{"compound": "RuCp2 adsorbed on GaN(0001), with three Cl for every four top Ga atoms", "system": "molecular adsorption, coverage 0.95 nm⁻²", "method": "r2SCAN+rVV10", "remark": "the gap nearly closes, so it's sensitive to the cell and method; the slab has an unscreened polarization field", "energy cost of deforming the surface to its adsorbed geometry [eV]": 0.00, "deformation energy of the adsorbate [eV]": 0.00, "adsorbate-slab interaction energy, excluding deformation energies [eV]": -0.46, "E_ads,nl (nonlocal dispersion part of the adsorption energy) [eV]": -0.38}
{"compound": "OH on fluorinated α-Al2O3(1-102) (8.2 terminal and 8.2 bridging F per nm²)", "system": "molecular adsorption, coverage 0.82 nm⁻²", "method": "r2SCAN+rVV10", "remark": "the gap nearly closes, so it's sensitive to the cell and method; the surface is metastable, as it has a lower form; a bond of the surface opens", "energy cost of deforming the surface to its adsorbed geometry [eV]": 5.31, "deformation energy of the adsorbate [eV]": 0.01, "adsorbate-slab interaction energy, excluding deformation energies [eV]": -7.00, "E_ads,nl (nonlocal dispersion part of the adsorption energy) [eV]": -0.05, "change in vibrational zero-point energy (ZPE) due to adsorption [eV]": 0.18, "highest harmonic vibrational frequency of the adsorbate [cm^-1]": 3814}